Crystal, Symmetry, Method, Remark, Total magnetic moment per atom [μB/atom]
LiAgS, Cmcm, vdW-DF-cx, -, 0.0
TaW2, P-3m1, r²SCAN, -, 0.0
TiVW4, P4/mmm, r²SCAN, -, 0.0
KLu2Au3, P4/mmm, r²SCAN, -, 0.0
La3Si2, Cmmm, r²SCAN, the magnetic order is undecided, 0.0
Pd3Tl2Se2, R-3m, r²SCAN, -, 0.0
K2TaNbN4, I-4, r²SCAN, -, 0.0
Hg3SiF6, P2/m, rev-vdW-DF2, -, 0.0
CaLaRuZn4, P4/nmm, r2SCAN+rVV10, -, 0.0
WH, P63/mmc, r²SCAN, -, 0.0
BAsS4, I-4, GGA-PBEsol, -, 0.0
TiSiTe, P4/nmm, r2SCAN+rVV10, -, 0.0
ThSbTe, Immm, r2SCAN+rVV10, -, 0.0
Ca3Mg3PdAl2, P-62m, LDA, -, 0.0
YMgAu2, Fm-3m, GGA-PBE, -, 0.0
K2NbSbO6, R-3m, r²SCAN, -, 0.0